Calculated properties

According to rVV10, Zr3S4Te2 in C2/m has a DOS within ~0.2 eV of EF of 0.187 states/eV per atom.